1. TaTe4I in P-1, Se on I's site, in equilibrium with the phases into which the crystal would decompose: r²SCAN+rVV10 with HSE06 band edges E_form (E_F at midgap) 1.22 eV
2. tetragonal AlInMgTe4 in I-4, N dopant on a Te site, in the growth regime where the defect forms most readily: r²SCAN+rVV10 with HSE06 band edges (remark: further charges may be stable) E_form (E_F at midgap) 3.28 eV
3. zinc-blende BP, Si dopant on a B site, in the growth regime where the defect forms most readily: r²SCAN with HSE06 band edges (remark: further charges may be stable) E_form (E_F at midgap) 1.37 eV
4. Ga2TeS2 in I41md, interstitial H, in the growth that favours it most: r²SCAN+rVV10 with HSE06 band edges E_form (E_F at midgap) 1.79 eV
5. rhombohedral MgBa2C6O6N6 in R-3, vacancy on the O sublattice, equilibrated with the crystal's decomposition phases: r²SCAN with HSE06 band edges (remark: further charges may be stable) E_form (E_F at midgap) 2.35 eV
6. hexagonal LaSeF in P6_3/mmc, Cl dopant on a Se site, in the growth regime where the defect forms most readily: r²SCAN with HSE06 band edges E_form (E_F at midgap) -1.00 eV
7. stibnite Sb2S3 in Pnma, Al on Sb's site, site 4c at 0.35 0.25 0.97, in the growth that favours it most: r²SCAN+rVV10 with HSE06 band edges (remark: further charges may be stable) E_form (E_F at midgap) 0.68 eV
8. cubic AlIrFeTi in F-43m, Ga dopant on an Al site, in the growth regime where the defect forms most readily: r²SCAN with HSE06 band edges E_form (E_F at midgap) 0.14 eV
9. BaLaAuTeSe2 in Cmcm, Se vacancy, in the growth that favours it most: r²SCAN+rVV10 with HSE06 band edges (remark: further charges may be stable) E_form (E_F at midgap) 1.83 eV
10. Li6Ho(BO3)3 in P21/c, Si on B's site, site 4e at 0.06 0.62 0.69, in the growth that favours it most: r²SCAN with HSE06 band edges E_form (E_F at midgap) 1.01 eV
11. tetragonal La2O2Te in I4/mmm, F dopant on a Te site, in the growth regime where the defect forms most readily: r²SCAN with HSE06 band edges E_form (E_F at midgap) 0.15 eV
12. laurionite-type PbOHI, Cl dopant on an O site, equilibrated with the crystal's decomposition phases: r²SCAN with HSE06 band edges E_form (E_F at midgap) 2.35 eV